Computed values

PBEsol predicts that rutile TiO2 codoped with 2 Sc_Ti and 2 Sb_Ti per 8 f.u. (lowest arrangement found, stress-free, space group C2/m, the ideal rutile cell's axes a ≤ b) (remark: the same calculation in r2SCAN+rVV10 missed its lab check; undoped rutile TiO2 comes out much too soft) has a soft TO mode frequency for E ∥ a of 110 cm^-1, a polar soft-mode frequency ωSM along b of 110 cm^-1, an ω_soft (E ∥ c) of 300 cm^-1, a soft-mode fraction of the ionic dielectric constant along a of 0.12, a fraction of the b-axis ionic permittivity due to the soft mode of 0.12 and a relative contribution of the soft mode to the lattice dielectric constant along c of 0.10.
r²SCAN+rVV10 predicts that the reaction Ru(EtCp)2 → C14H17Ru* + H* (by C-H scission; Ru(EtCp)2 = bis(ethylcyclopentadienyl)ruthenium) at a full inhibitor layer of 1,2,4-triazole (bound by triazole → C2H3N3*; 3.8 per nm²) on bare Ru(0001) surface (1.57 nm² cell) (remark: an unconfirmed saddle; the inhibitors move aside, over an unknown barrier) has a Bader net atomic charge of the reacting Ru at the saddle point of 0.15 e, a Bader net atomic charge of the reacting C at the saddle point of -0.20 e and a Bader net atomic charge of the reacting H at the saddle point of -0.09 e.
r²SCAN predicts that H_i defect in amorphous In-Ga-Zn oxide, cation ratio In:Ga:Zn = 4:2:3 (charge +1, as a hydroxyl whose O is bonded to In at 2.13 Å, Zn at 2.16 Å, In at 2.22 Å, with the next O 2.22 Å from H) (remark: a learned potential made the glass; this method's wavenumbers just missed their lab check) has an O-H stretching vibration wavenumber without anharmonic correction of 3580 cm^-1, a length of the O–H bond of 0.976 Å and a Bader charge of H of 0.62 e.
r²SCAN gives wurtzite-type Al0.75Sc0.25N with zinc substituted on 8.33% and silicon on 8.33% of the cation sites (stress-free, one quasi-random Al28Sc12Si4Zn4N48 cell, uniform polarization reversal through the layered hexagonal structure) (remark: the same calculation in r2SCAN+rVV10 missed its lab check; real films switch at far lower fields) an Ec,int from the path's maximum slope, forward direction of 20.6 MV/cm and an Ec,int from the path's maximum slope, backward direction of 20.4 MV/cm.